triclinic C11H12O5N2 [P1] by r2SCAN+rVV10 -> formation energy -0.28 eV/atom
tetragonal Ag2 As1 Ba1 Sn1 [I4mm] by r2SCAN+rVV10 -> formation energy -0.53 eV/atom
tetragonal Ru3 Ta4 W1 [I4/mmm] by r²SCAN -> formation energy -0.35 eV/atom
orthorhombic B4 Ni1 Zr1 [Cmmm] by r²SCAN -> formation energy -0.60 eV/atom
orthorhombic La3 Ni6 Zn5 [Immm] by r²SCAN -> formation energy -0.34 eV/atom
cubic Ce1 Cs3 F6 [Fm-3m] by r2SCAN+U -> formation energy -3.48 eV/atom
Y6Rh5Zn [Immm] by r²SCAN -> formation energy -0.78 eV/atom
tetragonal Al2 O1 Y4 [I4/mmm] by r²SCAN -> formation energy -1.13 eV/atom
cubic Ag1 Bi5 Te8 [F-43m] by r2SCAN+rVV10 -> formation energy -0.16 eV/atom
Li2NbOF5 [C2] by r²SCAN -> formation energy -3.23 eV/atom
tetragonal As2 Cu1 Pd4 [P4/mmm] by r²SCAN -> formation energy -0.23 eV/atom
hexagonal Au1 Sc1 Si1 [P6_3mc] by r²SCAN -> formation energy -0.80 eV/atom
rhombohedral Al1 Ge3 S21 Y9 [R3] by r²SCAN -> formation energy -1.80 eV/atom
InICl2 [C2/m] by r2SCAN+rVV10 -> formation energy -1.18 eV/atom
Ca2BiTaO6 [P21/m] by r²SCAN -> formation energy -2.72 eV/atom
triclinic As2 Cs1 Se4 [P-1] by r2SCAN+rVV10 -> formation energy -0.48 eV/atom
NpS4Cl4 [C2/m] by r2SCAN+rVV10 -> formation energy -1.15 eV/atom
Sc3Rh2Zn [P4/mmm] by r²SCAN -> formation energy -0.85 eV/atom
rhombohedral Al1 Ga2 Ni4 Sc1 [R-3m] by r²SCAN -> formation energy -0.53 eV/atom
Sr4Ru3O12 [Pmn21] by r²SCAN -> formation energy -2.05 eV/atom
cubic Pd1 Sc1 Zn2 [Fm-3m] by r²SCAN -> formation energy -0.56 eV/atom
tetragonal Hg2 In1 Li2 [P4/mbm] by r²SCAN -> formation energy -0.32 eV/atom
Pt2RhGa [Fmmm] by r²SCAN -> formation energy -0.44 eV/atom
tetragonal Au4 In1 Y2 Zn1 [P4/mmm] by r²SCAN -> formation energy -0.71 eV/atom